Crystal  Symmetry  Case  Method  Result  measured
NiSi2  Fm-3m  (111) surface, 9.4 Å film  LDA  workfunction 4.70 eV  NiSi2 (Fm-3m): work function 5.03 eV
TiMgSnTe4  R3m, #160  nanosheet, 2 layers  rVV10  cleaving energy 0.46 J m-2  -
VFeN2Cl2  P-6m2, #187  S substitutional on N, 12.5% S  rev-vdW-DF2  lattice parameter along the a axis 3.143 Å; c-axis length 11.30 Å; mean distance between the dopant and the closest atom 2.433 Å; volumetric strain based on volume per atom 5.293 %  -
Mo2Ti  Fmmm, #69  (010) surface plane, 9.1 Å film  LDA  density of states within about 0.2 eV of the Fermi energy 1.106 states/eV per atom  -
SnGe4C  P3m1, #156  (11-20) surface plane, 3.9 Å film  GGA-PBE  workfunction 4.34 eV  -
PbBrI  P3m1, #156  nanosheet, 1 layer  rev-vdW-DF2  computed minimum vertical band gap 2.992 eV  -
Ti5Te4  I4/m, #87  (001) surface plane, 3.7 Å film  GGA-PBE  IP 3.97 eV  -
Cd3Se2Te  P6_3mc, #186  (10-10) surface plane, 11.4 Å film  PET-MAD-S 1.6 (machine-learned potential)  surface energy 0.26 J m-2  -